Calculated properties

LAK run on La on Mo's site in a stack of amorphous Al2O3 between Mo(110) electrodes with 6.2 more O per nm², in the electrode's outer plane at interface 1, at a site bonded to 6 Mo + 3 O, 8.9×10¹³ per cm² (remark: one site in one model) finished: net atomic charge of La from Bader analysis = 1.55 e